Relaxed structures from a DFT study of the reaction O-H* + ZnEt2 → O-ZnEt* + C2H6 (first ligand exchange) on hydroxylated monoclinic ZrO2(001), with 7.5 bridging OH per nm²

They can include metastable forms, forms that only their symmetry keeps from distorting, and reference structures, such as a clean host or a free molecule. Many lattices were held, and may come from another functional. Learned potentials proposed many of the starting structures, and made any amorphous part.

A slab (4 C, 26 H, 72 O, 1 Zn and 32 Zr atoms), relaxed in r2SCAN+rVV10 with the first 36 atoms held:
135
Lattice="10.2553 0 0 0 10.4642 0 0 0 27.5" pbc="T T F"
H 3.344 1.965 6.001
H 8.471 1.965 6.001
H 3.344 7.197 6
H 8.47 7.197 6.002
O 3.894 1.322 6.456
O 9.021 1.323 6.457
O 3.894 6.554 6.456
O 9.021 6.554 6.456
H 0.603 0.282 6.557
H 5.73 0.278 6.562
H 0.602 5.511 6.561
H 5.73 5.51 6.561
O 4.349 3.903 6.783
O 9.478 3.904 6.783
O 4.349 9.136 6.783
O 9.477 9.136 6.783
O 1.222 0.825 7.076
O 6.349 0.824 7.078
O 1.222 6.057 7.077
O 6.349 6.056 7.077
Zr 3.026 5.014 7.702
Zr 8.153 5.014 7.702
Zr 3.026 10.246 7.702
Zr 8.154 10.246 7.702
Zr 5.121 2.435 7.93
Zr 10.249 2.435 7.93
Zr 5.122 7.667 7.93
Zr 10.249 7.667 7.93
O 1.74 3.493 8.247
O 6.868 3.492 8.246
O 1.74 8.725 8.247
O 6.868 8.724 8.246
O 3.649 1.244 9.036
O 8.777 1.244 9.037
O 3.649 6.476 9.036
O 8.777 6.476 9.036
O 4.068 3.925 9.342
O 9.197 3.925 9.34
O 4.068 9.156 9.339
O 9.196 9.157 9.339
O 0.862 1.638 9.843
O 5.988 1.639 9.844
O 0.862 6.869 9.843
O 5.987 6.871 9.845
Zr 2.496 2.8 10.243
Zr 7.625 2.8 10.242
Zr 2.498 8.031 10.242
Zr 7.625 8.031 10.24
Zr 4.758 0.223 10.676
Zr 9.885 0.224 10.676
Zr 4.759 5.456 10.68
Zr 9.889 5.454 10.677
O 1.315 4.281 11.001
O 6.442 4.284 10.995
O 1.309 9.511 10.998
O 6.438 9.512 10.996
O 3.187 1.337 11.63
O 8.314 1.337 11.631
O 3.186 6.569 11.638
O 8.318 6.568 11.629
O 3.661 3.88 11.933
O 8.79 3.877 11.927
O 3.657 9.111 11.925
O 8.785 9.11 11.922
O 0.404 0.932 12.562
O 5.529 0.928 12.564
O 0.407 6.162 12.566
O 5.531 6.159 12.569
Zr 2.095 4.993 12.887
Zr 7.223 4.991 12.881
Zr 2.093 10.228 12.876
Zr 7.219 10.224 12.878
Zr 4.353 2.423 13.319
Zr 9.479 2.423 13.319
Zr 4.345 7.651 13.32
Zr 9.47 7.651 13.313
O 0.89 3.548 13.692
O 6.018 3.542 13.682
O 0.869 8.798 13.698
O 5.993 8.796 13.695
O 2.77 1.297 14.229
O 7.902 1.293 14.227
O 2.758 6.528 14.249
O 7.893 6.53 14.223
O 3.227 3.987 14.532
O 8.351 3.986 14.514
O 3.205 9.214 14.509
O 8.334 9.213 14.505
O 5.086 1.753 15.325
O 10.214 1.753 15.327
O 5.061 6.999 15.315
O 10.198 6.999 15.313
Zr 1.718 2.786 15.619
Zr 6.86 2.772 15.612
Zr 1.705 8.027 15.603
Zr 6.84 8.018 15.617
Zr 3.806 0.224 15.861
Zr 8.936 0.21 15.867
Zr 3.812 5.456 15.89
Zr 8.919 5.463 15.881
O 0.495 4.408 16.407
O 5.635 4.409 16.384
O 0.52 9.665 16.437
O 5.623 9.652 16.451
O 2.483 1.329 16.8
O 7.604 1.308 16.795
O 2.428 6.549 16.819
O 7.535 6.534 16.771
H 1.088 4.973 16.936
H 6.236 4.981 16.901
H 1.137 10.241 16.928
H 6.248 10.219 16.943
O 2.934 3.914 17.125
O 8.062 3.892 17.087
O 2.952 9.118 17.09
O 8.094 9.106 17.079
H 3.466 3.244 17.568
H 8.595 3.27 17.59
H 3.561 8.532 17.553
H 8.606 8.469 17.592
H 9.974 6.763 17.857
H 4.94 6.907 17.856
H 4.725 5.396 18.764
C 4.886 6.476 18.869
C 0.023 6.725 18.918
Zn 1.976 6.905 18.991
H 10.201 4.55 19.188
H 5.896 6.606 19.276
H 9.802 7.607 19.369
H 8.654 5.346 19.482
C 9.739 5.457 19.594
C 3.784 7.126 19.701
H 3.996 8.196 19.834
H 9.961 5.467 20.664
H 3.803 6.708 20.715

A slab (4 C, 26 H, 72 O, 1 Zn and 32 Zr atoms), relaxed in r2SCAN+rVV10 with the first 36 atoms held:
135
Lattice="10.2553 0 0 0 10.4642 0 0 0 27.5" pbc="T T F"
H 3.344 1.965 6.001
H 8.471 1.965 6.001
H 3.344 7.197 6
H 8.47 7.197 6.002
O 3.894 1.322 6.456
O 9.021 1.323 6.457
O 3.894 6.554 6.456
O 9.021 6.554 6.456
H 0.603 0.282 6.557
H 5.73 0.278 6.562
H 0.602 5.511 6.561
H 5.73 5.51 6.561
O 4.349 3.903 6.783
O 9.478 3.904 6.783
O 4.349 9.136 6.783
O 9.477 9.136 6.783
O 1.222 0.825 7.076
O 6.349 0.824 7.078
O 1.222 6.057 7.077
O 6.349 6.056 7.077
Zr 3.026 5.014 7.702
Zr 8.153 5.014 7.702
Zr 3.026 10.246 7.702
Zr 8.154 10.246 7.702
Zr 5.121 2.435 7.93
Zr 10.249 2.435 7.93
Zr 5.122 7.667 7.93
Zr 10.249 7.667 7.93
O 1.74 3.493 8.247
O 6.868 3.492 8.246
O 1.74 8.725 8.247
O 6.868 8.724 8.246
O 3.649 1.244 9.036
O 8.777 1.244 9.037
O 3.649 6.476 9.036
O 8.777 6.476 9.036
O 4.067 3.924 9.345
O 9.196 3.924 9.34
O 4.068 9.157 9.341
O 9.197 9.155 9.339
O 0.863 1.634 9.839
O 5.988 1.64 9.845
O 0.863 6.865 9.839
O 5.987 6.87 9.847
Zr 2.495 2.798 10.244
Zr 7.625 2.8 10.242
Zr 2.496 8.03 10.24
Zr 7.626 8.03 10.242
Zr 4.758 0.226 10.677
Zr 9.888 0.221 10.675
Zr 4.759 5.455 10.681
Zr 9.886 5.455 10.676
O 1.309 4.276 11.007
O 6.438 4.279 11.001
O 1.308 9.504 11.003
O 6.44 9.514 10.995
O 3.188 1.338 11.628
O 8.315 1.334 11.632
O 3.188 6.57 11.633
O 8.318 6.566 11.627
O 3.656 3.879 11.942
O 8.786 3.876 11.927
O 3.66 9.113 11.926
O 8.788 9.107 11.926
O 0.41 0.936 12.553
O 5.527 0.926 12.572
O 0.414 6.172 12.559
O 5.528 6.156 12.573
Zr 2.09 4.992 12.885
Zr 7.222 4.989 12.886
Zr 2.095 10.229 12.883
Zr 7.215 10.215 12.88
Zr 4.344 2.417 13.328
Zr 9.466 2.407 13.312
Zr 4.348 7.662 13.312
Zr 9.477 7.65 13.318
O 0.859 3.571 13.702
O 5.997 3.561 13.705
O 0.871 8.805 13.717
O 6.013 8.77 13.684
O 2.771 1.285 14.222
O 7.884 1.285 14.227
O 2.772 6.529 14.234
O 7.92 6.515 14.22
O 3.201 3.974 14.546
O 8.344 3.961 14.514
O 3.215 9.211 14.516
O 8.341 9.201 14.509
O 10.206 1.719 15.294
O 5.076 1.769 15.343
O 5.081 6.99 15.326
O 10.229 6.988 15.33
Zr 1.637 2.844 15.641
Zr 6.852 2.778 15.624
Zr 1.715 8.034 15.612
Zr 6.868 7.985 15.617
Zr 3.84 5.456 15.838
Zr 8.925 0.203 15.865
Zr 3.779 0.255 15.869
Zr 8.994 5.401 15.876
O 5.638 4.437 16.422
O 5.611 9.64 16.404
O 0.482 4.375 16.458
O 0.5 9.649 16.454
O 7.608 1.315 16.797
O 2.468 1.392 16.8
O 7.606 6.511 16.772
O 2.491 6.55 16.817
H 6.272 5.031 16.875
H 6.228 10.197 16.915
H 1.109 10.202 16.977
O 8.059 3.881 17.105
O 8.063 9.109 17.079
O 2.932 9.15 17.098
O 2.967 3.967 17.186
H 3.51 8.523 17.543
H 8.593 3.228 17.567
H 3.479 3.286 17.637
H 8.538 8.488 17.64
Zn 1.416 5.16 18.002
H 7.524 5.345 19.212
H 9.077 7.332 19.214
H 7.418 7.836 19.573
H 3.025 7.14 19.65
C 1.456 5.639 19.884
C 8.262 7.246 19.943
H 3.644 5.526 19.99
C 7.878 5.789 20.145
H 0.671 6.359 20.129
C 2.832 6.225 20.22
H 1.258 4.751 20.494
H 8.733 5.2 20.489
H 7.086 5.689 20.893
H 8.614 7.707 20.87
H 2.923 6.482 21.282

A slab (4 C, 26 H, 72 O, 1 Zn and 32 Zr atoms), relaxed in r2SCAN+rVV10 with the first 36 atoms held:
135
Lattice="10.2553 0 0 0 10.4642 0 0 0 27.5" pbc="T T F"
H 3.344 1.965 6.001
H 8.471 1.965 6.001
H 3.344 7.197 6
H 8.47 7.197 6.002
O 3.894 1.322 6.456
O 9.021 1.323 6.457
O 3.893 6.554 6.456
O 9.021 6.554 6.457
H 0.603 0.282 6.557
H 5.73 0.278 6.562
H 0.602 5.511 6.561
H 5.73 5.51 6.561
O 4.349 3.903 6.783
O 9.478 3.904 6.783
O 4.349 9.136 6.783
O 9.477 9.136 6.783
O 1.222 0.825 7.076
O 6.349 0.824 7.077
O 1.222 6.057 7.077
O 6.349 6.056 7.077
Zr 3.026 5.014 7.702
Zr 8.153 5.014 7.702
Zr 3.026 10.246 7.702
Zr 8.154 10.246 7.702
Zr 5.121 2.435 7.93
Zr 10.249 2.435 7.93
Zr 5.122 7.667 7.93
Zr 10.249 7.667 7.93
O 1.74 3.493 8.247
O 6.868 3.492 8.246
O 1.74 8.725 8.247
O 6.868 8.724 8.246
O 3.649 1.244 9.036
O 8.777 1.244 9.037
O 3.649 6.476 9.036
O 8.777 6.476 9.037
O 4.07 3.925 9.34
O 9.195 3.925 9.344
O 4.068 9.157 9.338
O 9.197 9.156 9.338
O 0.862 1.638 9.841
O 5.988 1.64 9.844
O 0.86 6.871 9.844
O 5.989 6.871 9.843
Zr 2.498 2.8 10.241
Zr 7.623 2.801 10.245
Zr 2.497 8.031 10.24
Zr 7.625 8.032 10.241
Zr 4.756 0.223 10.676
Zr 9.886 0.224 10.675
Zr 4.762 5.455 10.678
Zr 9.886 5.456 10.679
O 1.314 4.284 10.995
O 6.445 4.285 11.001
O 1.309 9.511 10.998
O 6.437 9.513 10.997
O 3.188 1.338 11.63
O 8.314 1.337 11.633
O 3.19 6.568 11.631
O 8.315 6.57 11.633
O 3.665 3.879 11.927
O 8.788 3.881 11.939
O 3.656 9.111 11.922
O 8.785 9.112 11.922
O 0.405 0.933 12.559
O 5.531 0.931 12.563
O 0.403 6.162 12.568
O 5.535 6.161 12.568
Zr 2.093 4.988 12.881
Zr 7.227 4.998 12.891
Zr 2.091 10.225 12.878
Zr 7.22 10.23 12.876
Zr 4.357 2.426 13.316
Zr 9.478 2.419 13.322
Zr 4.336 7.647 13.313
Zr 9.475 7.657 13.315
O 0.887 3.544 13.684
O 6.029 3.545 13.691
O 0.865 8.803 13.701
O 5.991 8.797 13.695
O 2.783 1.293 14.224
O 7.896 1.3 14.233
O 2.753 6.527 14.225
O 7.899 6.533 14.237
O 3.222 3.982 14.512
O 3.208 9.212 14.508
O 8.33 9.219 14.501
O 8.364 3.991 14.552
O 10.224 1.734 15.313
O 5.093 1.757 15.328
O 5.056 6.999 15.305
O 10.187 7.009 15.324
Zr 1.735 2.763 15.604
Zr 6.845 2.789 15.627
Zr 1.714 8.025 15.626
Zr 6.821 8.026 15.594
Zr 3.817 0.212 15.864
Zr 8.935 0.215 15.863
Zr 3.779 5.463 15.878
Zr 8.953 5.468 15.895
O 0.5 4.377 16.38
O 5.604 4.404 16.398
O 5.652 9.667 16.437
O 0.501 9.655 16.459
O 2.487 1.312 16.793
O 7.628 1.337 16.805
O 7.475 6.503 16.767
O 2.431 6.56 16.785
H 6.2 5.01 16.88
H 1.074 4.873 16.992
H 1.124 10.22 16.955
H 6.266 10.224 16.952
O 2.924 3.9 17.096
O 2.971 9.123 17.087
O 8.091 9.087 17.074
O 8.055 3.931 17.16
H 8.686 8.482 17.53
H 3.459 3.272 17.59
H 8.607 3.257 17.572
H 3.482 8.478 17.587
H 0.01 6.496 17.852
H 5.079 6.793 17.893
Zn 7.841 5.907 18.841
C 9.789 6.28 18.827
C 5.04 6.72 18.993
H 0.309 4.249 19.13
H 5.674 4.665 19.259
H 3.996 6.522 19.265
H 9.883 7.254 19.334
H 5.289 7.727 19.35
C 6.023 5.672 19.526
C 0.391 5.248 19.572
H 1.457 5.506 19.576
H 0.068 5.156 20.613
H 6.022 5.703 20.621

A slab (4 C, 26 H, 72 O, 1 Zn and 32 Zr atoms), relaxed in r2SCAN+rVV10 with the first 36 atoms held:
135
Lattice="10.2553 0 0 0 10.4642 0 0 0 27.5" pbc="T T F"
H 3.344 1.965 6.001
H 8.471 1.965 6.001
H 3.344 7.197 6
H 8.47 7.197 6.002
O 3.894 1.322 6.456
O 9.021 1.323 6.457
O 3.893 6.554 6.456
O 9.021 6.554 6.457
H 0.603 0.282 6.557
H 5.73 0.278 6.562
H 0.602 5.511 6.561
H 5.73 5.51 6.561
O 4.349 3.903 6.783
O 9.478 3.904 6.783
O 4.349 9.136 6.783
O 9.477 9.136 6.783
O 1.222 0.825 7.076
O 6.349 0.824 7.077
O 1.222 6.057 7.077
O 6.349 6.056 7.077
Zr 3.026 5.014 7.702
Zr 8.153 5.014 7.702
Zr 3.026 10.246 7.702
Zr 8.154 10.246 7.702
Zr 5.121 2.435 7.93
Zr 10.249 2.435 7.93
Zr 5.122 7.667 7.93
Zr 10.249 7.667 7.93
O 1.74 3.493 8.247
O 6.868 3.492 8.246
O 1.74 8.725 8.247
O 6.868 8.724 8.246
O 3.649 1.244 9.036
O 8.777 1.244 9.037
O 3.649 6.476 9.036
O 8.777 6.476 9.037
O 4.069 3.925 9.341
O 9.195 3.925 9.342
O 4.068 9.157 9.339
O 9.196 9.156 9.339
O 0.862 1.637 9.841
O 5.989 1.639 9.842
O 0.861 6.87 9.841
O 5.989 6.869 9.843
Zr 2.497 2.8 10.242
Zr 7.623 2.801 10.244
Zr 2.497 8.031 10.241
Zr 7.625 8.032 10.242
Zr 4.758 0.224 10.676
Zr 9.884 0.225 10.676
Zr 4.761 5.455 10.679
Zr 9.886 5.457 10.677
O 1.314 4.283 10.996
O 6.441 4.28 11.004
O 1.308 9.51 10.998
O 6.437 9.512 10.998
O 3.188 1.338 11.63
O 8.314 1.338 11.632
O 3.189 6.569 11.633
O 8.315 6.569 11.634
O 3.661 3.879 11.931
O 8.788 3.881 11.933
O 3.656 9.112 11.923
O 8.785 9.111 11.925
O 0.405 0.935 12.558
O 5.534 0.935 12.562
O 0.408 6.167 12.56
O 5.534 6.163 12.566
Zr 2.09 4.991 12.88
Zr 7.227 4.996 12.891
Zr 2.091 10.229 12.874
Zr 7.22 10.225 12.88
Zr 4.357 2.424 13.318
Zr 9.475 2.422 13.321
Zr 4.344 7.652 13.314
Zr 9.472 7.65 13.318
O 0.887 3.546 13.684
O 6.01 3.562 13.702
O 0.867 8.804 13.702
O 5.991 8.8 13.695
O 2.776 1.294 14.225
O 7.895 1.298 14.231
O 2.758 6.526 14.235
O 7.895 6.534 14.236
O 3.222 3.978 14.521
O 8.352 3.992 14.534
O 3.207 9.213 14.509
O 8.333 9.214 14.507
O 10.221 1.733 15.31
O 5.087 1.76 15.329
O 5.064 6.992 15.308
O 10.208 6.992 15.304
Zr 1.719 2.773 15.607
Zr 6.855 2.787 15.625
Zr 1.711 8.031 15.604
Zr 6.833 8.02 15.616
Zr 3.806 0.225 15.862
Zr 8.935 0.212 15.866
Zr 3.815 5.445 15.863
Zr 8.917 5.478 15.911
O 0.476 4.366 16.384
O 5.616 4.413 16.434
O 0.513 9.653 16.448
O 5.621 9.656 16.445
O 2.483 1.33 16.799
O 7.621 1.33 16.799
O 7.518 6.546 16.785
O 2.472 6.562 16.804
H 6.223 4.986 16.944
H 1.129 10.22 16.95
H 1.038 4.859 17.004
H 6.244 10.201 16.962
O 2.906 3.929 17.12
O 8.051 3.906 17.116
O 2.958 9.122 17.093
O 8.078 9.119 17.078
H 3.579 8.502 17.493
H 8.593 3.249 17.565
H 3.436 3.284 17.599
H 8.55 8.504 17.649
H 10.116 6.851 17.703
H 4.912 6.771 17.968
H 9.842 5.428 18.728
C 0.022 6.438 18.715
Zn 1.981 6.348 18.94
C 4.883 6.945 19.056
H 4.793 8.031 19.184
H 5.88 6.667 19.415
H 8.447 7.342 19.539
C 9.529 7.32 19.721
H 9.893 8.353 19.698
H 3.983 5.118 19.767
C 3.75 6.192 19.753
H 9.672 6.961 20.744
H 3.714 6.491 20.807

A slab (4 C, 26 H, 72 O, 1 Zn and 32 Zr atoms), relaxed in r2SCAN+rVV10 with the first 36 atoms held:
135
Lattice="10.2553 0 0 0 10.4642 0 0 0 27.5" pbc="T T F"
H 3.344 1.965 6.001
H 8.471 1.965 6.001
H 3.344 7.197 6
H 8.47 7.197 6.002
O 3.894 1.322 6.456
O 9.021 1.323 6.457
O 3.893 6.554 6.456
O 9.021 6.554 6.457
H 0.603 0.282 6.557
H 5.73 0.278 6.562
H 0.602 5.511 6.561
H 5.73 5.51 6.561
O 4.349 3.903 6.783
O 9.478 3.904 6.783
O 4.349 9.136 6.783
O 9.477 9.136 6.783
O 1.222 0.825 7.076
O 6.349 0.824 7.077
O 1.222 6.057 7.077
O 6.349 6.056 7.077
Zr 3.026 5.014 7.702
Zr 8.153 5.014 7.702
Zr 3.026 10.246 7.702
Zr 8.154 10.246 7.702
Zr 5.121 2.435 7.93
Zr 10.249 2.435 7.93
Zr 5.122 7.667 7.93
Zr 10.249 7.667 7.93
O 1.74 3.493 8.247
O 6.868 3.492 8.246
O 1.74 8.725 8.247
O 6.868 8.724 8.246
O 3.649 1.244 9.036
O 8.777 1.244 9.037
O 3.649 6.476 9.036
O 8.777 6.476 9.037
O 4.07 3.926 9.339
O 9.196 3.925 9.343
O 4.068 9.157 9.339
O 9.197 9.157 9.338
O 0.863 1.637 9.841
O 5.985 1.644 9.848
O 0.86 6.87 9.844
O 5.986 6.875 9.847
Zr 2.498 2.8 10.24
Zr 7.623 2.802 10.246
Zr 2.497 8.031 10.241
Zr 7.625 8.033 10.241
Zr 4.756 0.222 10.676
Zr 9.886 0.224 10.674
Zr 4.762 5.455 10.679
Zr 9.885 5.457 10.678
O 1.313 4.283 10.994
O 6.45 4.294 10.995
O 1.309 9.51 10.999
O 6.44 9.515 10.994
O 3.188 1.338 11.63
O 8.313 1.336 11.632
O 3.189 6.569 11.633
O 8.313 6.57 11.634
O 3.665 3.877 11.921
O 8.789 3.88 11.937
O 3.655 9.11 11.925
O 8.787 9.111 11.921
O 0.405 0.934 12.558
O 5.526 0.92 12.567
O 0.403 6.163 12.568
O 5.529 6.153 12.579
Zr 2.091 4.987 12.877
Zr 7.229 4.998 12.892
Zr 2.09 10.224 12.879
Zr 7.222 10.23 12.875
Zr 4.356 2.425 13.311
Zr 9.478 2.419 13.322
Zr 4.335 7.65 13.317
Zr 9.476 7.658 13.316
O 0.883 3.546 13.683
O 6.042 3.524 13.667
O 0.866 8.804 13.705
O 5.995 8.79 13.691
O 2.782 1.291 14.224
O 7.895 1.3 14.231
O 2.747 6.525 14.229
O 7.904 6.535 14.239
O 3.22 3.978 14.501
O 3.208 9.212 14.512
O 8.33 9.221 14.498
O 8.366 3.995 14.552
O 10.223 1.733 15.31
O 5.089 1.765 15.33
O 5.046 7.016 15.321
O 10.193 7.007 15.331
Zr 1.736 2.762 15.602
Zr 6.845 2.786 15.618
Zr 1.718 8.027 15.634
Zr 6.82 8.025 15.592
Zr 3.815 0.218 15.866
Zr 8.937 0.213 15.863
Zr 3.778 5.461 15.864
Zr 8.954 5.472 15.9
O 5.624 4.439 16.33
O 0.504 4.377 16.383
O 5.651 9.671 16.433
O 0.502 9.657 16.461
O 2.479 1.313 16.792
O 7.629 1.335 16.802
H 6.216 5.085 16.771
O 7.455 6.489 16.763
O 2.47 6.583 16.803
H 6.266 10.227 16.948
H 1.071 4.853 17.016
H 1.125 10.225 16.954
O 2.936 3.901 17.082
O 2.965 9.14 17.095
O 8.091 9.08 17.065
O 8.053 3.918 17.157
H 8.608 3.238 17.555
H 3.457 3.303 17.628
H 3.477 8.483 17.576
H 8.661 8.478 17.555
H 10.153 6.509 17.838
H 5.752 3.311 18.721
Zn 7.781 5.717 18.818
H 5.253 5.834 18.799
C 9.703 6.242 18.817
H 0.416 4.298 19.129
H 9.705 7.222 19.322
C 0.419 5.31 19.55
C 5.972 5.352 19.484
H 1.456 5.666 19.516
C 5.61 3.872 19.652
H 4.569 3.728 19.971
H 6.243 3.388 20.403
H 5.828 5.87 20.441
H 0.137 5.208 20.602

A slab (4 C, 26 H, 72 O, 1 Zn and 32 Zr atoms), relaxed in r2SCAN+rVV10 with the first 36 atoms held:
135
Lattice="10.2553 0 0 0 10.4642 0 0 0 27.5" pbc="T T F"
H 3.344 1.965 6.001
H 8.471 1.965 6.001
H 3.344 7.197 6
H 8.47 7.197 6.002
O 3.894 1.322 6.456
O 9.021 1.323 6.457
O 3.894 6.554 6.456
O 9.021 6.554 6.456
H 0.603 0.282 6.557
H 5.73 0.278 6.562
H 0.602 5.511 6.561
H 5.73 5.51 6.561
O 4.349 3.903 6.783
O 9.478 3.904 6.783
O 4.349 9.136 6.783
O 9.477 9.136 6.783
O 1.222 0.825 7.076
O 6.349 0.824 7.078
O 1.222 6.057 7.077
O 6.349 6.056 7.077
Zr 3.026 5.014 7.702
Zr 8.153 5.014 7.702
Zr 3.026 10.246 7.702
Zr 8.154 10.246 7.702
Zr 5.121 2.435 7.93
Zr 10.249 2.435 7.93
Zr 5.122 7.667 7.93
Zr 10.249 7.667 7.93
O 1.74 3.493 8.247
O 6.868 3.492 8.246
O 1.74 8.725 8.247
O 6.868 8.724 8.246
O 3.649 1.244 9.036
O 8.777 1.244 9.037
O 3.649 6.476 9.036
O 8.777 6.476 9.036
O 4.069 3.924 9.339
O 9.196 3.924 9.339
O 4.07 9.157 9.34
O 9.195 9.157 9.344
O 0.861 1.638 9.845
O 5.99 1.637 9.843
O 0.862 6.87 9.841
O 5.989 6.87 9.842
Zr 2.498 2.799 10.241
Zr 7.625 2.8 10.241
Zr 2.497 8.032 10.242
Zr 7.622 8.033 10.245
Zr 4.763 0.223 10.678
Zr 9.887 0.224 10.68
Zr 4.757 5.456 10.676
Zr 9.886 5.457 10.675
O 1.309 4.278 10.997
O 6.436 4.279 10.999
O 1.314 9.515 10.997
O 6.443 9.513 11.005
O 3.191 1.336 11.631
O 8.316 1.339 11.634
O 3.188 6.57 11.629
O 8.315 6.57 11.632
O 3.656 3.879 11.923
O 8.785 3.881 11.923
O 3.665 9.112 11.928
O 8.787 9.114 11.941
O 0.404 0.93 12.569
O 5.538 0.933 12.565
O 0.405 6.166 12.558
O 5.535 6.169 12.558
Zr 2.091 4.992 12.877
Zr 7.22 4.997 12.876
Zr 2.093 10.221 12.883
Zr 7.227 10.23 12.893
Zr 4.338 2.415 13.314
Zr 9.474 2.425 13.315
Zr 4.356 7.657 13.317
Zr 9.479 7.651 13.322
O 0.865 3.572 13.7
O 5.988 3.571 13.699
O 0.887 8.777 13.685
O 6.021 8.789 13.701
O 2.755 1.294 14.226
O 7.9 1.299 14.237
O 2.782 6.524 14.223
O 7.895 6.531 14.231
O 3.207 3.978 14.509
O 8.33 3.985 14.503
O 3.223 9.212 14.517
O 8.362 9.22 14.554
O 5.061 1.763 15.304
O 10.19 1.776 15.323
O 5.097 6.979 15.318
O 10.224 6.964 15.31
Zr 1.714 2.794 15.625
Zr 6.822 2.798 15.598
Zr 1.733 7.997 15.604
Zr 6.843 8.021 15.625
Zr 3.78 0.232 15.883
Zr 8.95 0.24 15.894
Zr 3.816 5.443 15.863
Zr 8.934 5.45 15.863
O 5.648 4.433 16.444
O 0.493 9.605 16.378
O 5.587 9.608 16.423
O 0.499 4.422 16.458
O 2.435 1.331 16.784
O 7.496 1.293 16.771
O 2.492 6.549 16.793
O 7.629 6.576 16.805
H 1.122 4.986 16.955
H 6.262 4.989 16.959
H 1.061 10.084 17.008
H 6.155 10.133 17.014
O 2.966 3.893 17.089
O 8.089 3.87 17.082
O 2.908 9.138 17.104
O 8.041 9.173 17.167
H 8.69 3.26 17.523
H 3.479 3.247 17.585
H 3.449 8.504 17.584
H 8.592 8.499 17.581
H 0.005 1.256 17.86
H 5.068 1.556 17.859
Zn 7.836 0.665 18.821
C 9.786 1.021 18.833
C 5.036 1.494 18.96
H 0.268 9.436 19.113
H 3.992 1.314 19.242
H 5.646 9.898 19.249
H 5.303 2.501 19.301
H 9.889 1.983 19.359
H 1.454 0.202 19.534
C 6.01 0.441 19.497
C 0.383 10.433 19.554
H 6.014 0.484 20.592
H 0.083 10.346 20.602

A slab (2 C, 20 H, 72 O, 1 Zn and 32 Zr atoms), relaxed in r2SCAN+rVV10 with the first 36 atoms held:
127
Lattice="10.2553 0 0 0 10.4642 0 0 0 27.5" pbc="T T F"
H 3.344 1.965 6.001
H 8.471 1.965 6.001
H 3.344 7.197 6
H 8.47 7.197 6.002
O 3.894 1.322 6.456
O 9.021 1.323 6.457
O 3.893 6.554 6.456
O 9.021 6.554 6.457
H 0.603 0.282 6.557
H 5.73 0.278 6.562
H 0.602 5.511 6.561
H 5.73 5.51 6.561
O 4.349 3.903 6.783
O 9.478 3.904 6.783
O 4.349 9.136 6.783
O 9.477 9.136 6.783
O 1.222 0.825 7.076
O 6.349 0.824 7.077
O 1.222 6.057 7.077
O 6.349 6.056 7.077
Zr 3.026 5.014 7.702
Zr 8.153 5.014 7.702
Zr 3.026 10.246 7.702
Zr 8.154 10.246 7.702
Zr 5.121 2.435 7.93
Zr 10.249 2.435 7.93
Zr 5.122 7.667 7.93
Zr 10.249 7.667 7.93
O 1.74 3.493 8.247
O 6.868 3.492 8.246
O 1.74 8.725 8.247
O 6.868 8.724 8.246
O 3.649 1.244 9.036
O 8.777 1.244 9.037
O 3.649 6.476 9.036
O 8.777 6.476 9.037
O 4.067 3.925 9.345
O 9.196 3.926 9.34
O 4.068 9.157 9.34
O 9.196 9.154 9.339
O 0.862 1.638 9.84
O 5.989 1.639 9.841
O 0.861 6.87 9.841
O 5.988 6.869 9.844
Zr 2.494 2.801 10.244
Zr 7.624 2.801 10.242
Zr 2.497 8.032 10.24
Zr 7.625 8.031 10.242
Zr 4.758 0.228 10.674
Zr 9.888 0.221 10.674
Zr 4.759 5.457 10.682
Zr 9.886 5.457 10.675
O 1.318 4.29 10.996
O 6.436 4.278 11.003
O 1.312 9.508 10.999
O 6.439 9.514 10.995
O 3.189 1.34 11.627
O 8.316 1.336 11.63
O 3.188 6.574 11.635
O 8.318 6.568 11.629
O 3.657 3.883 11.946
O 8.785 3.879 11.923
O 3.662 9.117 11.926
O 8.787 9.109 11.928
O 0.407 0.929 12.549
O 5.532 0.936 12.563
O 0.411 6.169 12.564
O 5.531 6.165 12.569
Zr 2.092 4.996 12.883
Zr 7.223 4.993 12.886
Zr 2.097 10.232 12.881
Zr 7.214 10.217 12.88
Zr 4.347 2.418 13.327
Zr 9.466 2.406 13.304
Zr 4.35 7.666 13.313
Zr 9.477 7.653 13.32
O 0.879 3.548 13.665
O 5.991 3.576 13.711
O 0.875 8.803 13.711
O 6.01 8.779 13.689
O 2.775 1.285 14.22
O 7.881 1.287 14.225
O 2.775 6.531 14.239
O 7.918 6.517 14.226
O 8.345 3.963 14.51
O 3.216 9.214 14.519
O 8.342 9.202 14.514
O 3.206 3.977 14.56
O 10.209 1.715 15.274
O 5.088 1.762 15.329
O 5.088 6.986 15.324
O 10.231 6.998 15.331
Zr 1.63 2.85 15.625
Zr 6.854 2.785 15.62
Zr 1.715 8.043 15.608
Zr 6.87 7.995 15.628
Zr 3.845 5.462 15.84
Zr 8.924 0.212 15.862
Zr 3.779 0.266 15.871
Zr 8.989 5.411 15.875
O 0.472 4.367 16.378
O 5.621 4.421 16.442
O 5.607 9.639 16.416
O 0.502 9.661 16.437
O 7.618 1.332 16.796
O 2.492 1.427 16.803
O 7.622 6.543 16.788
O 2.51 6.572 16.827
H 6.252 4.977 16.943
H 1.098 10.176 17.009
H 6.218 10.179 16.95
O 8.05 3.902 17.109
O 8.06 9.132 17.098
O 2.921 9.17 17.101
O 2.92 4.014 17.231
H 3.499 8.541 17.545
H 8.582 3.246 17.57
H 8.566 8.49 17.607
H 3.392 3.309 17.688
Zn 1.404 5.216 17.953
H 10.217 7.799 18.601
C 0.463 7.439 19.509
H 1.458 7.895 19.498
H 9.781 5.488 19.627
C 0.535 5.91 19.552
H 10.174 7.861 20.363
H 1.063 5.585 20.455
